Simulation summary

HSE06 hybrid DFT run on Mo2NiPt in P2/m, 2 + 2 superlattice finished: density of states within about 0.4 eV of the Fermi level = 0.510 states/eV per atom
DFT-LDA run on rhombohedral Y3Sc3Zn2N2 in R-3m, m/n superlattice, m = 1, n = 1 finished: density of states within about 0.4 eV of the Fermi level = 0.849 states/eV per atom